Simulation summary

the learned potential PET-OMATPES, at its own relaxed structure and not DFT's gives trigonal Ca3U2O9 (P-3c1) a volume in a learned potential, at its own relaxed structure of 15.32 Å³ per atom, a formation energy in a learned potential, at its own relaxed structures of -3.359 eV per atom and an energy above rivals in a learned potential, at its own relaxed structures of 110 meV per atom.

r²SCAN+rVV10 gives rhombohedral V9O8F2 (R-3m) a density of 5.46 g/cm³ and a cohesive energy of 6.01 eV/atom.

r²SCAN+rVV10 gives rhombohedral BiTeI (R3m) a calculated excess of a free layer's least direct gap over its band gap of 0.34 eV, a depth of a free layer's highest filled level below the vacuum's of 5.99 eV, a step in the vacuum level across a free layer of 0.39 eV, a calculated excess of a free layer's band gap over the crystal's of 0.39 eV and a net moment of a free layer of 0 μB per nm².

r²SCAN gives tetragonal Hg4F9 (P-42m) a density of 9.30 g/cm³, an energy above competing phases of 81 meV/atom, a cohesive energy of 2.18 eV/atom and a states at Fermi level of 0.43 per eV per atom.

r²SCAN predicts that hexagonal Ba3ZnAl2Si3 (P-62m) has a formation energy of -0.48 eV per atom.

r²SCAN gives orthorhombic KAgBr3 (Pnma) a formation energy of -1.03 eV per atom.

HSE predicts that tetragonal CsLiMoP2 (I-4m2) has a density of 4.03 g/cm³.

r²SCAN predicts that cubic Rb2ThUO6 (Fm-3m) has a volume of 17.2 Å³ per atom.

GGA-PBE predicts that trigonal HfNi3Sn2 (P-3m1) has a density of 10.30 g/cm³, an energy above competing phases of 141 meV/atom, a cohesive energy of 4.80 eV/atom and a states at Fermi level of 0.57 per eV per atom.

r²SCAN with independent particles and HSE06's gap, where absorption reaches 1 per μm gives orthorhombic LaScSe3 (Pnma) (gap: HSE06, wavelength: 589, thickness: 500) a photon energy at which absorption reaches 1 per μm of 2.43 eV.

In the lab, WB2 (hexagonal) shows a density of 12.75 g/cm³. GGA-PBE gives AlB2-type WB2 a density of 12.83 g/cm³, an energy above competing phases of 287 meV/atom, a cohesive energy of 7.05 eV/atom and a states at Fermi level of 0.46 per eV per atom.

r²SCAN gives orthorhombic Y2Ir3Si5 (Ibam) a density of 9.01 g/cm³, an energy above competing phases of -42 meV/atom, a cohesive energy of 6.34 eV/atom and a states at Fermi level of 0.33 per eV per atom.

GGA-PBE gives cubic Li2CuSn (F-43m) a formation energy of -0.33 eV per atom.

HSE06+D3 gives rhombohedral BiBO3 (R-3c) a calculated band gap of 3.74 eV.

r²SCAN+rVV10 predicts that ZrSeS (P-3m1) has a formation energy of -1.68 eV per atom.

r²SCAN predicts that tetragonal Na2RuP (P4/nmm) has a formation energy of -0.48 eV per atom.